Computed values

Q: What does r2SCAN give for KCa2IO6 (space group Pmn21)?
A: The Ca NQCC (absolute value) is 2.27 MHz, the frequency of the uppermost Ca NQR line is 0.462 MHz, the I-site Vzz is -1.78 ×10²¹ V/m², the I-site field-gradient asymmetry parameter is 0.28, the I NQCC (absolute value) is 29.6 MHz and the frequency of the uppermost I NQR line is 8.74 MHz.

Q: What does r2SCAN give for Sn3Zn6Ca2 (space group P-62m)?
A: The G is 24.8 GPa, the Young's modulus is 64.4 GPa, the lateral contraction ratio ν is 0.30, the mass density is 5.78 g/cc, the bulk modulus is 52.9 GPa and the Ranganathan–Ostoja-Starzewski anisotropy index is 1.3.

Task: estimate the r2SCAN result for Al7Pt4Y3 (space group C2/m).
Answer: elastic constant C11 195 GPa, elastic constant C12 92.9 GPa, elastic constant C13 68.8 GPa, elastic constant C22 206 GPa, elastic constant C23 102 GPa and elastic constant C33 184 GPa

Q: What does r2SCAN give for PtRh3Ni2 (space group C2/m)?
A: The partial DOS of Ni 3d states at EF per eV and Ni atom is 1.12, the partial DOS of Rh 4d states at EF per eV and Rh atom is 1.21 and the partial DOS of Pt 5d states at EF per eV and Pt atom is 0.68.

Q: What does r2SCAN+rVV10 give for orthorhombic Bi2Se3 (space group Pnma)?
A: The number of 6s electrons per bismuth atom in filled states is 1.9, the occupied Bi 6s band centre relative to the VBM is -10.18 eV, the number of 6p electrons per bismuth atom in filled states is 2.3, the number of 4p electrons per selenium atom in filled states is 4.5 and the occupied Se 4p band centre relative to the VBM is -2.04 eV.

Task: estimate the r2SCAN result for Ni4CeB (space group P6/mmm).
Answer: mean Bader basin volume V_Bader of Ce 17.8 Å³, mean Bader basin volume V_Bader of Ni 12.2 Å³ and mean Bader basin volume V_Bader of B 7.7 Å³

Q: What does r2SCAN give for AlNaSeS (space group Cc)?
A: The ⟨q_Bader⟩(Na) is 0.86 e, the ⟨q_Bader⟩(Al) is 2.30 e, the ⟨q_Bader⟩(Se) is -1.55 e and the ⟨q_Bader⟩(S) is -1.61 e.

Q: What does r2SCAN give for CuPtLa2 (space group Amm2)?
A: The reflectance at 450 nm is 38 %, the reflectance at 550 nm is 48 %, the reflectance at 633 nm is 49 % and the reflectance at 650 nm is 51 %.